DFT results

formula; symmetry; theory; remark; result
AgCuAl2 intermetallic; I-4m2; DFT (PBEsol); doubtful; resistivity times mean free path, ρλ (along c) 9.158 10⁻¹⁶ Ω m²
PbAg2SeTe2; Cmc21; DFT (r2SCAN); -; density of states within about 0.4 eV of the Fermi level 0.497 states/eV per atom
Sc3HfZr2Ru6 intermetallic; Immm; DFT (PBEsol); -; bulk modulus 185 GPa
MgLa2FeO6 (magnesium lanthanum iron oxide); R-3; DFT (r2SCAN); -; net moment 0.40 μB/atom